Q: What does MACE-MPA-0+D3(BJ) (machine-learned potential) give for O3-lithium cobalt dioxide?
A: The lowest Γ-point phonon frequency excluding acoustic modes (imaginary reported as negative) is 199.8 cm-1.

Q: What does PBE+D3(BJ) give for Ga2TeSe in R3m, rhombohedral ((0001)-plane biaxial strain: +2%)?
A: The lowest Γ-point phonon frequency excluding acoustic modes (imaginary reported as negative) is 49.54 cm-1.

Task: estimate the SevenNet-l3i5 (machine-learned potential) result for Pb2FeI6 in Fm-3m, cubic.
Answer: lowest Γ-point phonon frequency excluding acoustic modes (imaginary reported as negative) -71.66 cm-1

Q: What does PET-OMat-S (machine-learned potential) give for delafossite AgInO2 in R-3m?
A: The lowest Γ-point phonon frequency excluding acoustic modes (imaginary reported as negative) is 79.15 cm-1.